## β polymorph of Si3N4 with 6.0 NH2 and 6.0 NH per nm² on its (0001) facet, one impact of a neutral 25 eV Ar atom, incident along the normal, aimed at a point 0.1 Å from the highest Si atom, on a line that passes 0.52 Å from H 0.9 Å above the top and 0.98 Å from N at the top, slab at 0 K
r²SCAN molecular dynamics results
remark: one trajectory, not a mean
maximum depth d_max of Ar below the topmost host atom (negative above it): 0.12 Å
r_min(projectile–H) over the trajectory: 1.41 Å
r_min(projectile–N) over the trajectory: 1.98 Å
r_min(projectile–Si) over the trajectory: 1.88 Å
maximum Si recoil energy in the slab: 1.28 eV
maximum N recoil energy in the slab: 4.52 eV

## fluorinated monoclinic HfO2(-111), with 18.3 F per nm², after adding 3.1 HF per nm², one impact of a neutral 25 eV Ar atom, incident along the normal, on a line that passes 1.60 Å from F 2.5 Å below the top and 0.76 Å from F 3.6 Å below the top, slab at 0 K
r²SCAN molecular dynamics results
remark: one trajectory, not a mean
maximum depth d_max of Ar below the topmost host atom (negative above it): 3.62 Å
r_min(projectile–F) over the trajectory: 1.63 Å
r_min(projectile–H) over the trajectory: 1.71 Å
r_min(projectile–Hf) over the trajectory: 2.22 Å
r_min(projectile–O) over the trajectory: 2.55 Å

## free sheet of graphene, one impact of a neutral 25 eV Ar atom, incident along the normal, aimed at a point 0.1 Å from the middle of the widest gap between the top atoms, on a line that passes 1.32 Å from C at the top and 1.36 Å from C at the top, slab at 0 K
r²SCAN molecular dynamics results
remark: one trajectory, not a mean
maximum depth d_max of Ar below the topmost host atom (negative above it): -0.86 Å
r_min(projectile–C) over the trajectory: 1.92 Å
maximum C recoil energy in the slab: 2.18 eV

## uncovered MgO(100) substrate, one impact of a neutral 15 eV Ar atom, incident along the normal, aimed at a point 0.1 Å from the highest Mg atom, on a line that passes 0.10 Å from Mg at the top and 0.09 Å from O 2.1 Å below the top, slab at 0 K
r²SCAN molecular dynamics results
remark: one trajectory, not a mean
maximum depth d_max of Ar below the topmost host atom (negative above it): -1.16 Å
r_min(projectile–Mg) over the trajectory: 1.63 Å
r_min(projectile–O) over the trajectory: 2.41 Å